DFT results

DD-RSH-CAM run on ZrSiO4 (I41/amd), interstitial Au finished: dNN(Au–O) at q = +4 = 1.94 Å, dNN(Au–O) at q = +3 = 1.93 Å, dNN(Au–O) at q = +2 = 2.01 Å, dNN(Au–O) at q = +1 = 2.04 Å